Calculated properties

BEEF-vdW run on Pd₉CuIn₂ (space group P4/mmm) finished: density of electronic states g(E) within roughly 0.4 eV on either side of the Fermi level = 0.813 states/eV per atom